First-principles data

formula & space group & case & functional & magnetic moment of C [μB] \\
\hline
cubic cobalt & Fm$\bar{3}$m & C atom adsorption on the (111) surface, unreconstructed, B step (close-packed, triangular microfacet), vicinal (332), terrace width 11.3 Å, 1 C per 7.3 Å of step, C at the step bonded to 1 step-foot, 2 terrace and 2 step-edge Co & RPBE on rescaled PBEsol geometries & 0.1 \\